| formula | space group | system | theory | mean surface energy γ [J m-2] | average tensile surface stress (τ11 + τ22)/2 [N/m] |
|---|---|---|---|---|---|
| CuAl2O4 | Fd-3m | (100) surface, ending in 2 O over 2 Al and 2 O and, on the other side, ending in Cu over 2 O | DFT (r2SCAN) | 1.46 | 1.0 |